{"formula": "Heusler FeCo₂Ge", "sg": "Fm3̄m", "case": "substitutional Pb impurity at the Fe site (PbFe), 1 in 8", "xc": "r2SCAN meta-GGA", "density of states within about 0.4 eV of the Fermi energy [states/eV per atom]": 0.223, "spin polarization near the Fermi level [%]": 45.17, "total spin moment m_s of the cell [μB]": 44, "largest on-site spin moment [μB]": 3.145}
{"formula": "SrPd6In6", "sg": "C2/m", "xc": "vdW-DF2", "density of states within about 0.4 eV of the Fermi energy [states/eV per atom]": 0.496}
{"formula": "LiAg₄Zn₄", "sg": "I4/mmm", "xc": "DFT-LDA", "density of states within about 0.4 eV of the Fermi energy [states/eV per atom]": 0.266}
{"formula": "Si5C3", "sg": "P3m1", "case": "neutral C interstitial, 32-atom cell", "xc": "HSEsol", "density of states within about 0.4 eV of the Fermi energy [states/eV per atom]": 0.109}
{"formula": "Ca₈As₅S", "sg": "I4̄", "xc": "HSE06 hybrid DFT", "density of states within about 0.4 eV of the Fermi energy [states/eV per atom]": 0.406}
{"formula": "Rh₁₄CuAl", "sg": "P4/mmm", "xc": "optB86b-vdW", "density of states within about 0.4 eV of the Fermi energy [states/eV per atom]": 1.313}
{"formula": "In₃Se₂", "sg": "C2/m", "xc": "mBEEF", "density of states within about 0.4 eV of the Fermi energy [states/eV per atom]": 0.283}
{"formula": "Ti4Nb3Pt2", "sg": "P-3m1", "case": "neutral Nb vacancy (14-fold site), 36-atom cell", "xc": "r2SCAN meta-GGA", "density of states within about 0.4 eV of the Fermi energy [states/eV per atom]": 0.759}